{"formula": "thallium copper gallium oxide TlCuGaO₄", "sg": "#11", "xc": "r2SCAN", "remark": "with spin-orbit coupling", "decomposition energy (negative if stable) [meV atom⁻¹]": 31}
{"formula": "CdIn2Se4", "sg": "P-42m", "xc": "DD-RSH-CAM with spin-orbit coupling", "theoretical energy gap [eV]": 2.1, "experiment": "band gap = 1.55 eV (α, indirect, photoconductivity)"}
{"formula": "lead samarium zirconium oxide PbSm₂ZrO₇", "sg": "#25", "xc": "r2SCAN", "volumetric mass density [g cm⁻³]": 7.67}
{"formula": "ordered AlSb₀.₅As₀.₅", "sg": "#26", "xc": "r2SCAN+rVV10", "K0 [GPa]": 66}
{"formula": "niobium ruthenium tungsten sulfide NbRuW₁₇S₃₅", "sg": "#156", "xc": "r2SCAN+rVV10", "K0 [GPa]": 65}
{"formula": "copper oxide Cu₁₉O₂₀", "sg": "#2", "xc": "r2SCAN+U+rVV10", "magnetic moment [μB/atom]": 0.0}
{"formula": "mercury gallium oxide HgGa₂O₄", "sg": "#227", "xc": "HSEsol", "magnetic moment [μB/atom]": 0.0}
{"formula": "samarium iridium silicide SmIr₂Si₂", "sg": "#139", "case": "(001) surface plane, a different cut", "xc": "r2SCAN", "work function φ [eV]": 2.4}
{"formula": "Be2AlSbTe2", "sg": "Imm2", "xc": "r2SCAN+rVV10", "magnetic moment [μB/atom]": 0.0}
{"formula": "Mg3In2AlP3Se2S", "sg": "Pmc21", "xc": "r2SCAN+rVV10", "volumetric mass density [g cm⁻³]": 3.50, "decomposition energy (negative if stable) [meV atom⁻¹]": 47, "cohesive energy [eV/atom]": 3.77}
{"formula": "PbCrO4", "sg": "I41/amd", "case": "P on Cr's site", "xc": "r2SCAN, against HSE06's band edges", "EA − EV of the dopant [eV]": 0.89, "trap depth of the deepest defect level, relative to the nearest band edge [eV]": 0.89}
{"formula": "titanium osmium germanide Ti₃Os₅Ge₂", "sg": "#127", "case": "(100) surface plane", "xc": "r2SCAN", "specific surface energy [J/m^2]": 1.5}
{"formula": "Sc-Mg-Rh compound ScMg₂Rh₃", "sg": "#164", "case": "(101̄3) surface plane", "xc": "r2SCAN", "work function φ [eV]": 4.1}
{"formula": "iron zinc boride Fe₃Zn₂B", "sg": "#213", "xc": "r2SCAN", "E_form [eV/atom]": 0.0}
{"formula": "sodium bismuth sulfide (NaBiS₂)", "sg": "#15", "xc": "r2SCAN+rVV10", "volume per atom [Å3/atom]": 23}
{"formula": "Y₁₅CuTi₁₅WO₅₆", "sg": "#166", "xc": "HSE06", "theoretical electronic band gap Eg with SOC included [eV]": 1.85}